First-principles data

tetragonal ordered YTa<sub>0.5</sub>Nb<sub>0.5</sub>Si in P-4m2, tetragonal by hybrid DFT (HSE06) => ΔE<sub>f</sub> -0.72 eV/atom
cubic Sn<sub>3</sub>MgS<sub>4</sub> in Pm-3m, cubic by DFT (PBEsol) => theoretical electronic band gap 0.00 eV
cubic Rh<sub>3</sub>GaC in Pm-3m, cubic by HSEsol+SOC => average volume per atom 12.5 A^3/atom
monoclinic PNO<sub>2</sub>F<sub>6</sub> in C2/m, monoclinic, at 1 GPa by vdW-DF-cx => average volume per atom 10.8 A^3/atom